Calculated properties

Calculations on interstitial Li in BaSO4 (Pnma) (in the growth that favours it most) with r2SCAN with HSE06 band edges (remark: further charges may be stable) yield a formation energy for EF in the middle of the band gap of 0.80 eV.